## disordered RuO2 layer on Ru(0001), with 3.8 OH per nm² (a model of ruthenium's native oxide), reaction RuCpEt(CO)2 → RuC7H5O2* + C2H5* (RuCpEt(CO)2 = dicarbonyl(cyclopentadienyl)(ethyl)ruthenium), 1.57 nm² cell
RPBE//r2SCAN+rVV10 results
remark: not checked against measurements; its electronic state is in doubt; one patch of a glass that a learned potential made
annealed-surface reaction energy, separated reactants to adsorbed products: 0.40 eV